- cubic K2SnCl6 (Fm-3m): PBE (remark: doubtful: it includes the strain energy of another functional's geometry) ΔE relative to P4/mnc 6.15 meV/atom
- InGaSe2 (#186): LDA bulk modulus 38 GPa